{"compound": "SrRuPdSn2", "space_group": "P4/nmm", "method": "r2SCAN", "tin 5p occupation number per atom": 2.8, "occupied Sn 5p band center relative to the Fermi level [eV]": -2.74}
{"compound": "Sc4PdAg2Ga", "space_group": "R-3m", "method": "r2SCAN", "nearest-neighbour bond length d(Sc–Pd) [Å]": 2.87, "nearest-neighbour bond length d(Sc–Ag) [Å]": 2.89, "nearest-neighbour bond length d(Sc–Ga) [Å]": 2.93}
{"compound": "SbOCl", "space_group": "P21/c", "method": "r2SCAN", "antimony 5s occupation number per atom": 1.6, "Sb 5s-band center vs. VBM (occupied states) [eV]": -6.19, "antimony 5p occupation number per atom": 1.5, "Sb 5p-band center vs. VBM (occupied states) [eV]": -3.30, "oxygen 2p occupation number per atom": 5.0, "O 2p-band center vs. VBM (occupied states) [eV]": -3.28}
{"compound": "La5Co2In", "space_group": "Immm", "method": "r2SCAN", "remark": "elastically unstable", "single-crystal elastic constant C44 [GPa]": -12.2, "single-crystal elastic constant C55 [GPa]": 23.1, "single-crystal elastic constant C66 [GPa]": -14.7}
{"compound": "TlHg3As2Cl3", "space_group": "Pbcm", "method": "r2SCAN+rVV10", "electron mass parallel to the c-axis [m0]": 0.29, "electron effective mass along [100] [m0]": 0.30, "electron mass parallel to the b-axis [m0]": 0.54}
{"compound": "Cu2CrS4", "space_group": "I-42m", "method": "r2SCAN+rVV10", "average electron effective mass [m0]": 2.20}
{"compound": "EuFe2Al8", "space_group": "Pbam", "method": "r2SCAN", "remark": "metallic, and in good metals electrons carry most of the heat", "B/G ratio": 1.30, "longitudinal sound velocity vL [km s⁻¹]": 6.48, "transverse wave speed cT [km s⁻¹]": 4.00, "average sound speed v_avg [km s⁻¹]": 4.41, "characteristic Debye temperature Θ [K]": 516, "lower limit of lattice thermal conductivity [W/(m·K)]": 1.2}
{"compound": "RhIrPt", "space_group": "P4/nmm", "method": "r2SCAN", "ΔEf [eV/atom]": 0.0}